{"formula": "xenon(IV) fluoride", "sg": "No. 87", "case": "at 4 GPa", "xc": "rVV10", "elastic constant C13 [GPa]": 24.78, "elastic constant C33 [GPa]": 64.02, "elastic constant C44 [GPa]": 12.92, "Poisson's ratio (Hill average)": 0.312}
{"formula": "AlIrNiGa", "sg": "No. 216", "xc": "PBEsol", "density [g/cm³]": 11.14, "mean distance to the nearest neighbour [Å]": 2.563, "lattice constant a [Å]": 5.918, "mean distance from the Al site to its 8 nearest neighbours [Å]": 2.563}
{"formula": "K5PtCuO2", "sg": "No. 123", "xc": "r2SCAN", "shear modulus (Hill average) [GPa]": 13.02, "Young's modulus (Hill average) [GPa]": 33.08, "elastic constant C11 [GPa]": 50.65, "elastic constant C12 [GPa]": 5.45, "elastic constant C13 [GPa]": 8.25, "elastic constant C33 [GPa]": 74.67}
{"formula": "WNb6", "sg": "C2/m", "xc": "PBEsol", "volume [Å³ per atom]": 17}
{"formula": "Co7Ag", "sg": "No. 42", "case": "+3% equibiaxial strain in (001)", "xc": "PBEsol", "volume [Å³ per atom]": 12}
{"formula": "ordered AlP0.875As0.125", "sg": "No. 42", "xc": "PBEsol", "electron effective mass [electron masses]": 0.31}
{"formula": "ZrSiS", "sg": "P4/nmm", "case": "-3% biaxial strain in the (110) plane, other dimensions held", "xc": "PET-OMat-S+D3(BJ) (machine-learned potential)", "lowest optical phonon at the zone centre (negative if imaginary) [cm⁻¹]": 140.5}
{"formula": "U2NiZnSn2", "sg": "No. 187", "case": "+2% equibiaxial strain in (0001)", "xc": "PBEsol+SOC", "magnetic moment [μB per atom]": 0.8}